Calculated properties

Compound & Symmetry & Theory & Formation energy [eV/atom] & measured \\
\hline
LaRhGe & P4/nmm & r²SCAN & -0.93 & - \\
Cu$_{3}$GaAl$_{10}$O$_{18}$ & C2/m & r²SCAN & -2.79 & - \\
Ra$_{5}$Hg$_{3}$Sb & Cmcm & r2SCAN+D4 & -0.61 & - \\
Bi2Te3 & Pnma & r2SCAN+D4 & -0.22 & Bi2Te3 (hexagonal, R-3m): formation enthalpy -78.7 kJ/mol (298 K) \\